Calculated properties

The reaction Si-CH3 + HBr → Si-Br + CH4 of one molecule with one Si-CH3 bond in Si40C44H60 model of a-SiC:H at 42 at% H (for one 1.89 Å Si–C bond giving a low product, where the attacked Si has 4 C nearest neighbours and the leaving C has 3 H and 1 Si at 104°, 109° and 122° to the bond) was studied in r2SCAN+rVV10 (remark: this method missed its lab check on reaction energies; the glass is a bond-switching model), where its final-state energy relative to the free reactant molecule and pristine glass (by-product in the gas phase, negative if exoergic) equals -1.34 eV.
Within B3LYP-D4/C-PCM, the aqueous cleavage of the Si-Si bond of SiH2-Si on an edge of a ten-atom cage cut from silicon and capped with H, as on a (100) face (a cluster model of silicon) by acid hydrolysis with H3O⁺ (1 M etchant, +3 explicit H2O, direct reaction, no adduct formed) (remark: this method missed its lab check; probably too high, as the hydronium must stay beside the bond) is found to have a rise in G at 25 °C evaluated between the same two points as the ωB97M-V barrier of 191.6 kJ mol⁻¹.
Within TASK on r2SCAN+rVV10 geometries, a short-circuited RuO2(100)/Hf0.5Zr0.5O2(001)/RuO2(100) capacitor with a polar Pca2_1 film and O-terminated electrodes (8 cation planes thick, ordered alloy, rutile RuO2 strained to fit the film, abrupt single-domain model, polarization counted from cubic fluorite, with 1 O removed for each outermost cation at its top interface, polarized away from the top interface) (remark: the same calculation in HSE06 missed its lab check; an electrode reconstructed; sensitive to spin) is found to have a φ_Bn at the interface where P points from the electrode into the film of 2.60 eV, an electron Schottky barrier height with polarization pointing toward the interface of 2.22 eV, a hole barrier height for polarization directed away from the interface of 2.73 eV and a hole barrier Φ_h at the interface with positive bound polarization charge of 3.11 eV.
The etch step (*Ge)SiH2Cl + HCl(g) → *GeH + SiH2Cl2(g) (HCl breaking the last Si-Ge back bond) on (111)-oriented germanium in which every top surface atom carries one H atom (simulation cell of 1.25 nm²) was studied in r2SCAN+rVV10 (remark: its k-points omit Γ, so the gap may be too wide), where its slab LUMO energy vs. vacuum after reaction, with any gas-phase product removed equals -3.20 eV.
Within DD-PBE0, interstitial H in a non-crystalline In-Hf-Zn mixed oxide (In:Hf:Zn = 3:1:2 by moles of metal) (Fermi level at the conduction band edge, relative to ½H2) (remark: a learned potential made the glass; not checked against measurements) is found to have a standard deviation of the site-dependent formation energy for the charge state q = +1 of 0.27 eV and a site-to-site standard deviation of the defect formation energy (q = -1, hydride only for q = -1) of 0.34 eV.
A Zn atom (bonded to 4 O; 3.17 Å from the defect) at interstitial H (charge -1; as H on metal; nearest metals In at 1.9 Å, In at 2.1 Å, Zn at 2.7 Å, Zn at 2.9 Å and In at 3.1 Å) in amorphous In-Ga-Zn oxide (In:Ga:Zn = 5:1:6) was studied in DFT (r2SCAN) (remark: not checked against measurements; a learned potential made the glass; usually not the lowest form at this charge; without the cell's charged background, about 0.2 eV higher per unit of positive charge; with the core hole its sign may differ), where its initial-state Zn 1s binding energy relative to the average for zinc in the defect-free film equals -0.06 eV and its initial-state contribution to the Zn 1s binding energy shift, referenced to the same atom with no defect present equals 0.09 eV.
Within transition-state theory on r2SCAN+rVV10, the etch step (*O)3SiF + COF2(g) → (*O)2SiF2 + *OCOF (COF2 breaking the Si-O back bond) on amorphous SiO2 with 4.1 × 10¹⁴ F atoms/cm² (1.45 nm² slab cell, reaction at the Si with starting bonds of 1.56 Å to F and 1.61, 1.62 and 1.64 Å to O, of which the 1.64 Å one is cleaved) (remark: this method missed its lab check on barriers; one patch of a glass that a learned potential made; one site of one small amorphous model; the surface is metastable, as it has a lower form) is found to have a log10 of the reaction rate per free site in s⁻¹ from the gas phase at 1 Torr and 25 °C of -23.2, a log10 of the reaction rate per free site in s⁻¹ from the gas phase at 1 Torr and 250 °C of -13.0, a log10 of the reaction rate per free site in s⁻¹ from the gas phase at 1 Torr and 600 °C of -7.4, a log₁₀[k(25 °C)/s⁻¹] for reaction from the adsorbed complex of -18.1, a log₁₀[k(250 °C)/s⁻¹] for reaction from the adsorbed complex of -5.5 and a log₁₀[k(600 °C)/s⁻¹] for reaction from the adsorbed complex of 1.2.
Within RPBE, N diffusion in bulk bcc W (remark: the same calculation in r2SCAN missed its lab check) is found to have a migration energy of the N interstitial of 0.68 eV.
the reaction Al(C2H5)3* → Al(C2H5)2* + C2H5* on Al/Co-terminated CoAl(110) precovered with 14.3 Al per nm² (0.91 nm² cell) was studied in harmonic transition-state theory on optB88-vdW//rev-vdW-DF2 (remark: the same calculation in rev-vdW-DF2 missed its lab check on clean surfaces' barriers; an adsorbed state may be short-lived; it may split as it lands; the saddle has no imaginary mode on a rigid slab; may be too fast, as any rise to the separated fragments isn't counted), where its log₁₀ of the forward rate constant k_f (s⁻¹) at 200 °C equals 12.7, its log₁₀ of the forward rate constant k_f (s⁻¹) at 300 °C equals 12.7 and its log₁₀ of the forward rate constant k_f (s⁻¹) at 400 °C equals 12.7.
Within LAK on r2SCAN geometries, an O atom (bonded to 2 In and 1 Zn; 4.00 Å from the defect) at interstitial H (charge +1; as a hydroxyl; nearest metals Ga at 2.4 Å, Ga at 2.6 Å, In at 2.8 Å, In at 3.1 Å and Zn at 3.3 Å) in InGaZnO4 (amorphous, low density, 5.24 g/cm³) (remark: such values missed their lab check; a learned potential made the glass; includes a lasting rearrangement of the glass) is found to have a ¹⁷O quadrupole coupling constant (C_Q) of 4.97 MHz.
Within rev-vdW-DF2, the decomposition of surface-bound MoF5 to surface-bound MoF4 and F on Mo(110) with 14.3 coadsorbed Zn atoms per nm² (in-plane cell area 1.12 nm²) (remark: the barrier may be too high, as the path starts above the reactants' lowest state) is found to have a Mo–F distance in the transition state, breaking bond of 2.62 angstrom, a TS imaginary mode frequency with a frozen slab (absolute value) of 62 cm⁻¹, a net atomic Bader charges summed over the adsorbate in the transition state of -1.32 e and an E_ZPE(TS) − E_ZPE(IS) of -0.02 eV.
Within DFT (LDA), (Be, Ti) co-doped layered hexagonal AlN with 25% Be and 25% Ti on the cation sites, layers held flat (zero external stress, random alloy modelled by one Al24Be12Ti12N48 SQS) (remark: not checked against measurements) is found to have an energy relative to the wurtzite phase of 68.5 meV per formula unit.
an extra Zn atom in amorphous La2Si2O7 (charge +2, mean over cells) was studied in HSE06 on r2SCAN geometries (remark: not checked against measurements; a learned potential made the glass; a lower path may be missing), where its diffusion barrier for 10 Å of travel starting at the global-minimum site equals 2.50 eV.
the gas-phase dissociation Hf(NMe2)3(OSiH3)⁻ → Hf(NMe2)3 + SiH3O⁻ was studied in ωB97M-V//ωB97X-D3(BJ) (remark: not checked against measurements; the ion is at best metastable), where its fragmentation energy at 0 K equals 2.47 eV.
Within PBEsol on HSE06 geometries, a nearest-neighbor Al_Si–F_O pair in tetragonal hafnium silicate [I4_1/amd] (charge +1, spin 1/2, about C1 symmetry, nucleus: Al with 3 O at 1.68 to 1.79 Å and 1 F at 1.73 Å, part of the defect, 1.79 Å from the atom with the most spin) (remark: the isotropic part lacks core polarization) is found to have an a_iso(²⁷Al) of -16.6 MHz and a b(²⁷Al) = (A_∥ − A_iso)/2 of 0.76 MHz.
the aqueous-phase reaction of H2O with Si(SiH3)F2-SiH3 (Si cluster model) that breaks the Si-Si bond (associative mechanism, in pure water, 4 extra water molecules treated explicitly) was studied in ωB97M-V/SMD//B3LYP-D4 (remark: this method missed its lab check), where its contribution of the gas-phase electronic energy to Δ‡G at T = 25 °C equals 44.9 kJ mol⁻¹, its continuum solvation contribution to ΔG‡ at 25 °C equals -26.7 kJ mol⁻¹, its ΔZPE‡ at 25 °C equals 4.0 kJ mol⁻¹, its thermal enthalpy term ΔH‡_therm of the Gibbs energy of activation at 25 °C equals -2.6 kJ mol⁻¹ and its entropy correction (-TΔS) to the Gibbs activation energy at 25 °C equals 54.4 kJ mol⁻¹.